compound, space group, system, method, mean Y–B NN distance [angstrom]
La0.467Y0.533Ir3B2, P6/mmm, substitutionally disordered alloy, DFT (r2SCAN), 3.17